Calculated properties

When Rb2Pd3Se4 (space group #69) is calculated with HISS, the calculated E_g (direct) is 2.381 eV.